Calculations on a C atom (in CHO; bonded to H and O, and to N of the surface) of reacted CO (turned into CH2NO (with NH2 from the slab, on Si)) on NH2-functionalized α-cristobalite SiO2(101) (4.9 groups/nm²) (coverage 0.61 per nm²) with PBEsol ΔSCF on r²SCAN+rVV10 geometries (remark: not checked against measurements; one of several forms of this termination; the surface is metastable, as it has a lower form; other products may be lower; less sure, as electrons probably drifted into a level that the hole pulls down) yield a C 1s XPS chemical shift referenced to the C atom bonded to O in the free CO molecule of -4.15 eV.